Computed values

compound; symmetry; case; method; remark; result
AuSn3; I-42m; 197Au Mössbauer spectrum; r2SCAN; -; "gold quadrupole splitting Δ 0.92 mm/s; principal EFG component Vzz at the Au site 8.49 ×10²¹ V/m²; (Vxx − Vyy)/Vzz at the Au site 0.35"
bixbyite In2O3; Ia-3; hafnium substituting for indium (Hf_In), position 24d, fractional coordinates 0.28, 0, 0.25, growth limit with the lowest E_form for this defect; r²SCAN with HSE06 band edges; "further charges may be stable; Its formation energy is below zero at every Fermi level, so either the crystal takes up this defect in bulk, or a competing phase that would limit it isn't listed"; "formation energy (charge +1, Fermi level at VBM) -2.81 eV; formation energy (charge 0, Fermi level at VBM) -0.24 eV"
ordered Cd0.75Zn0.25S; P-43m; interstitial cadmium (Cd_i), at the chemical potential limit most favorable to the defect; r²SCAN with HSE06 band edges; further charges may be stable; defect formation energy with EF halfway between the VBM and CBM 0.59 eV
CaLaAuSi3; Fmmm; 197Au Mössbauer spectrum; r2SCAN; -; "gold quadrupole splitting Δ 1.95 mm/s; principal EFG component Vzz at the Au site 18.0 ×10²¹ V/m²; (Vxx − Vyy)/Vzz at the Au site 0.32"
interface of YInO3 with LaScxLu1−xO3 (x = 0.5) grown on KNbO3(001); -; -; a dielectric-dependent hybrid + SOC; the hole barrier from the first layer into the second missed its lab check; VBM of the first layer relative to the second layer -0.031 eV
Hf4AuSi4; C2/m; -; r2SCAN; -; "principal EFG component Vzz at the Au site -10.2 ×10²¹ V/m²; (Vxx − Vyy)/Vzz at the Au site 0.88; size of the Au NMR quadrupolar coupling CQ 135 MHz; highest zero-field quadrupole resonance frequency of the Au nuclei 75.7 MHz"
stibnite (Sb2S3); -; oxygen substituting for sulfur (O_S), Wyckoff 4c, x = 0.2, y = 0.25, z = 0.31, in the chemical potential limit that most favors the defect; r²SCAN+rVV10 with HSE06 band edges; -; "formation energy (charge +2, Fermi level at VBM) 0.81 eV; formation energy (charge 0, Fermi level at VBM) 0.69 eV"
Ba2AuZrS5; Cmc21; -; r²SCAN+rVV10; -; "principal EFG component Vzz at the Au site -27.4 ×10²¹ V/m²; (Vxx − Vyy)/Vzz at the Au site 0.60; size of the Au NMR quadrupolar coupling CQ 363 MHz; highest zero-field quadrupole resonance frequency of the Au nuclei 192 MHz"